Computed values

- rhombohedral KCr(CO₃)₂ [R3̄]: DFT-HSE06 calculated least direct gap 4.81 eV